First-principles data

Crystal & Space group & System & Method & Remark & Result \\
\hline
CuGaW2O6 & R3 & +1.6% biaxial strain in the (0001) plane, other dimensions held & AM05 & - & calculated VBM–CBM gap 0.00 eV \\
YNiAgZn intermetallic & R3m & - & GGA-PBEsol & - & lowest optical-branch frequency at the BZ center (negative for an imaginary mode) 95.16 1/cm \\
LaTaO4 & I41/amd & - & r²SCAN & - & crystallographic density D_x 6.419 g/cm³; average nearest-neighbor distance 1.949 angstrom; lattice parameter a 7.594 angstrom; lattice parameter c 6.888 angstrom; average of the 4 shortest interatomic distances from the Ta site 1.849 angstrom \\
CsK2Cl3 & P-3m1 & - & DD-RSH-CAM & - & calculated E_g^dir 8.658 eV \\
BGaAl3As5 & Imm2 & - & SevenNet-0 (machine-learned potential) & - & heat of formation -0.27 eV/atom \\
Ge2As2Te5 & P-3m1 & -2.25% uniaxial strain along [11-20], other dimensions held & LDA & - & E_strain 4.796 meV/atom; uniaxial stress (tension positive) -2.627 GPa \\
Y2ScRh3Ni3In3 & Imm2 & (010)-plane biaxial strain: +1% & GGA-PBEsol & - & atomic volume 16.8 Å^3/atom \\
gold indium antimonide Au2In2Sb & P-3m1 & -3% [11-20] uniaxial strain & MS-B86bl & - & density of electronic states g(E) within roughly 0.2 eV on either side of the Fermi level 0.386 states/eV per atom \\
Al2PN & P4/mmm & - & HSE & - & atomic volume 12.3 Å^3/atom \\
Ge5Sn & P-3m1 & - & r²SCAN & doubtful; metallic, and in good metals electrons carry most of the heat; the lattice part leaves out scattering by electrons, so may be too high & lattice thermal conductivity in the c direction at 300 K 16.44 W/m-K \\
CuAl3P2S2 & P-4m2 & - & PET-OMat-S (machine-learned potential) & - & heat of formation -0.71 eV/atom \\
lithium strontium zinc fluoride LiSrZnF6 & P312 & (0001) biaxial strain, ε_∥ = +1.5%, ε_⊥ = 0 & WC & without LO-TO splitting & maximum zone-center phonon frequency (no LO-TO splitting) 436 1/cm \\